formula & symmetry & system & method & remark & result & lab value \\
\hline
O$_{4}$Sc$_{2}$Sr & No. 227 & - & r2SCAN & - & volume 14.2 Å³/atom & - \\
Lu$_{2}$O$_{7}$TaY & No. 63 & - & r2SCAN & - & formation energy -3.70 eV/atom & - \\
SSeTi & No. 31 & - & rVV10 & - & lowest optical phonon at the zone centre (negative if imaginary) -36.90 cm⁻¹ & - \\
Ca$_{2}$LaS$_{3}$ & No. 164 & - & r2SCAN+SOC & - & volume 23.9 Å³/atom & - \\
CMoTi & No. 157 & - & SCAN & - & density of states within about 0.2 eV of the Fermi level 0.592 states/eV per atom & - \\
C$_{3}$HfTa$_{2}$ & No. 164 & - & HSE06 & doubtful & density of states within about 0.4 eV of the Fermi level 0.211 states/eV per atom & - \\
SiTiZr & No. 139 & - & PBEsol & without LO-TO splitting & highest zone-center phonon frequency 345 cm-1 & - \\
KRhF6 & R-3 & - & r2SCAN & - & volume 14.3 Å³/atom & - \\
AlNbTi & No. 194 & - & r2SCAN & - & density of states within about 0.2 eV of the Fermi level 0.422 states/eV per atom & - \\
NbTa$_{5}$ & No. 123 & - & MACE-MPA-0 (machine-learned potential) & - & bulk modulus 193 GPa & - \\
CuRh$_{2}$W & No. 139 & - & PBEsol & - & elastic constant C13 242.8 GPa; elastic constant C33 414.0 GPa; elastic constant C44 149.5 GPa; Drude plasma energy (mean over directions) 5.449 eV; Drude plasma energy (in the basal plane) 5.000 eV; Drude plasma energy (along c) 6.250 eV & - \\
BFe & No. 63 & - & AM05 & - & net magnetic moment 0.55 μB/atom & BFe (Pnma): saturation moment per atom 0.56 μB (extrapolated to 0 K) \\
Ag3NbSeTe3 & R3m & - & PET-OMAD-S (machine-learned potential) & - & volume 30.6 Å³/atom & - \\
BiKS$_{2}$ & No. 160 & - & PBEsol on HSE06 bands with spin–orbit coupling & - & electron mobility at 300 K (mean over directions) 56.85 cm²/(V s); electron mobility at 300 K (in the basal plane) 76.88 cm²/(V s); electron mobility at 300 K (along c) 16.79 cm²/(V s) & - \\
Sc$_{3}$SeW$_{2}$ & No. 71 & - & r2SCAN & - & formation energy 0.15 eV/atom & - \\
AlIn$_{2}$Ti$_{2}$Zr & No. 139 & - & PET-OMat-S (machine-learned potential) & - & shear modulus (Hill average) 50.07 GPa; Young's modulus (Hill average) 127.4 GPa; elastic constant C11 136.5 GPa; elastic constant C12 81.74 GPa; elastic constant C13 65.78 GPa; elastic constant C33 138.9 GPa & - \\
orthorhombic DyNi4Sn & Cmmm, #65 & - & PBEsol+DMFT & - & largest lasting moment of a d shell in the paramagnet 0.085 μB; largest instantaneous moment of a d shell 1.005 μB; mass enhancement of the quasiparticles 1.414 & - \\
CGaNb$_{2}$ MAX phase & No. 194 & - & PBEsol & - & volume 14.2 Å³/atom & - \\
CuKTe & No. 63 & - & SevenNet-l3i5 (machine-learned potential) & doubtful: it relaxed to a cell whose proportions differ from the given one's by over 8% & lowest optical phonon at the zone centre (negative if imaginary) 32.64 cm⁻¹ & - \\
CCuNb$_{2}$ & No. 166 & - & LAK & - & density of states within about 0.2 eV of the Fermi level 0.578 states/eV per atom; mean Fermi velocity 4.019 10⁵ m/s & - \\
AsB$_{2}$K$_{6}$P$_{2}$Sb & No. 1 & - & PBEsol+D3(BJ) & doubtful: it includes the strain energy of another functional's geometry & energy of mixing from K6B2AsP3 and K6B2Sb3As in the P1 structure 0.527 meV/atom & - \\
CoCuRuW & No. 47 & - & MS-B86bl & doubtful: it includes the strain energy of another functional's geometry & formation energy 0.15 eV/atom & - \\
MoS$_{8}$TiV$_{2}$ & No. 25 & - & r2SCAN+D3(BJ) & - & density of states within about 0.4 eV of the Fermi level 0.371 states/eV per atom; spin polarisation near the Fermi level 21.13 %; largest spin moment on one atom 0.883 μB & - \\
F$_{5}$Li$_{2}$MoO & No. 8 & - & HSE06 & - & net magnetic moment 0.11 μB/atom & - \\
CuHfMoTi & No. 99 & - & PBEsol & - & elastic Debye temperature 306.0 K & - \\
Al$_{3}$Rh$_{4}$Ti & No. 123 & - & PBEsol & - & volume 13.5 Å³/atom & - \\
MgO$_{4}$Zn$_{3}$ & No. 139 & - & r2SCAN & - & lattice constant a 4.254 Å; lattice constant c 8.538 Å; density 6.113 g/cm³; mean distance to the nearest neighbour 2.117 Å & - \\
AuCa$_{2}$Zn$_{3}$ & No. 166 & - & r2SCAN-L & - & density of states within about 0.2 eV of the Fermi level 0.509 states/eV per atom & - \\
GaLa$_{4}$PS$_{2}$ & No. 10 & - & r2SCAN & - & density 5.398 g/cm³; mean distance to the nearest neighbour 3.005 Å; lattice constant a 7.440 Å; lattice constant b 4.216 Å; lattice constant c 7.472 Å; β of the conventional cell 109.0 ° & - \\
MoSeTe & No. 160 & ε$_{biax}$ = +3% in the (0001) plane & rev-vdW-DF2 & - & energy relative to the unstrained cell 20.53 meV/atom; mean in-plane stress, positive in tension 4.753 GPa & - \\
Ga3AlBP5 & Imm2 & - & r2SCAN & - & bulk modulus 99 GPa & - \\
Al$_{7}$Hf & No. 225 & - & LDA & - & density of states within about 0.2 eV of the Fermi level 0.538 states/eV per atom & - \\